| crystal | system | theory | remark | isotropic ¹⁷O hyperfine constant A_iso [MHz] | anisotropic part b of the ¹⁷O hyperfine interaction (A∥ = a_iso + 2b) [MHz] | ¹⁷O C_Q [MHz] | asymmetry parameter η | Voronoi spin population of the atom [electrons] | s-projected spin magnetization within the atom's PAW sphere [electrons] |
|---|---|---|---|---|---|---|---|---|---|
| monoclinic HfO2 | Sn at the Hf position paired with S at the O position, charge -1, spin 1/2, on the O site with 3 Hf at a mean 2.08 Å, about C1 symmetry, nucleus: O with 3 Hf at 2.11 to 2.19 Å, 2.46 Å from the atom with the most spin | DFT-HSE06 | this charge is never the stable one | -34.2 | -4.45 | -0.69 | 0.69 | 0.044 | 0.004 |